## SrNaInHg in P4/mmm, 2/2 SL
PET-OMat-S (machine-learned potential) results
V/N: 30.1 Å³/atom

## Co4AgAuZn2 in P2/m, 1/1 SL
SCAN results
total magnetic moment per atom: 0.88 μ_B/atom

## BiSbSeTe2, sheet
optB86b-vdW results
remark: doubtful
VBM depth below vacuum: 5.23 eV

## InGaTe2, sheet, parallel bilayer, Te-on-Te stacking
SevenNet-l3i5+D3(BJ) (machine-learned potential) results
interlayer binding energy of the bilayer: 0.170 J/m²

## Li2Mg2BiAs in P2_1/m, 2/2 SL
PET-OMat-S (machine-learned potential) results
V/N: 20.4 Å³/atom

## WSeTe in P-6m2
HSE06@PBE results
calculated VBM–CBM gap: 1.16 eV

## L12 NbCo3
SevenNet-l3i5 (machine-learned potential) results
V/N: 12.2 Å³/atom

## Fe2Co4MnNi in P4/mmm, 1 + 1 superlattice
PBEsol results
remark: doubtful
V/N: 10.5 Å³/atom

## Sn3S2Se in P-3m1
LDA results
calculated VBM–CBM gap: 0.00 eV

## PtSe2, sheet
PET-OMAD-S+D3(BJ) (machine-learned potential) results
E_f: -0.14 eV per atom

## MgGeAs2 in I-42d
GLLB-SC results
electron effective mass: 0.11 m₀

## Ge2SSe in Cm
LAK results
remark: doubtful: it includes the strain energy of another functional's geometry
E_f: -0.03 eV per atom